Simulation summary

Compound, Space group, Theory, Volume per atom [Å3/atom]
HfLaP2, "R-3m, #166", AM05, 21.3